Simulation summary

a-Ga-Zn-O (cation ratio Ga:Zn = 2:1), O atom (bonded to 2 Ga and 1 Zn at 1.81 to 1.92 Å), defect-free quenched configuration #5 | LAK on r2SCAN geometries (remark: such values missed their lab check; a learned potential made the glass) | quadrupole coupling C_Q of ¹⁷O 4.92 MHz
amorphous mixed oxide of indium, gallium and zinc in the atomic proportions 2:1:3, O atom (bonded to 2 In and 2 Zn; 3.69 Å from the defect) at interstitial H (charge -1; as a hydroxyl; nearest metals Zn at 2.1 Å, Zn at 2.3 Å, Zn at 2.4 Å, In at 2.5 Å and In at 2.7 Å) | LAK on r2SCAN geometries (remark: such values missed their lab check; a learned potential made the glass; the structure isn't a minimum in HSE06; metals trap two of the electrons, and in HSE06 such forms are almost never as stable as charge +1; includes a lasting rearrangement of the glass) | quadrupole coupling C_Q of ¹⁷O 3.31 MHz
amorphous In-Ga-Zn oxide (In:Ga:Zn = 1:4:1), O atom (bonded to 1 In and 2 Ga at 1.89 to 2.04 Å), defect-free, quenched sample 3 | LAK on r2SCAN geometries (remark: such values missed their lab check; a learned potential made the glass) | quadrupole coupling C_Q of ¹⁷O 5.69 MHz
a-In-Ga-O (cation ratio In:Ga = 2:1), O atom (bonded to 3 In and 1 Ga at 1.84 to 2.57 Å), defect-free quenched configuration #4 | r2SCAN with semicore states (remark: such values missed their lab check; a learned potential made the glass) | quadrupole coupling C_Q of ¹⁷O 3.01 MHz